DFT results

crystal  system  method  remark  result
the reaction CO* → C* + O* on Al/Sc-terminated Al3Sc(111)  -  r2SCAN+rVV10//rev-vdW-DF2  not checked against measurements; an adsorbed atom has sunk below the surface  reaction energy at infinite separation of the adsorbed species -2.68 eV
low-density amorphous InGaZnO4 (5.53 g/cm³)  O atom (bonded to 1 Ga and 2 Zn; 3.10 Å from the defect) at interstitial H (charge +1; as a hydroxyl; nearest metals Ga at 2.4 Å, In at 2.7 Å, Ga at 2.8 Å, Zn at 2.9 Å and In at 3.5 Å)  HSE06 on r2SCAN geometries  such values missed their lab check; a learned potential made the glass  ¹⁷O quadrupolar coupling constant C_Q 5.21 MHz
dissociation of adsorbed CCN into adsorbed C2 and N on Rh(111)  -  harmonic transition-state theory on optB88-vdW//rev-vdW-DF2  the same calculation in rev-vdW-DF2 missed its lab check on barriers  log10 of the rate constant of the forward reaction in s⁻¹ at 200 °C -11.2; log10 of the rate constant of the forward reaction in s⁻¹ at 300 °C -7.2; log10 of the rate constant of the forward reaction in s⁻¹ at 400 °C -4.3; log10 of the reverse rate constant in s⁻¹ at 300 °C, per site at unit coverages -3.2
reaction W((CH3)3CN)2(N(CH3)2)* → W((CH3)3CN)2* + N(CH3)2* on Si-terminated tetragonal WSi2(112)  -  RPBE//rev-vdW-DF2  this method puts whole depositions too far uphill  reaction energy at infinite separation of the adsorbed species -1.02 eV